Calculations on Hf1 O4 Zr1 (space group Cmmm) (+4.5% shear strain between [100] and [010]) with HSE06@PBE yield a calculated band gap of 5.55 eV.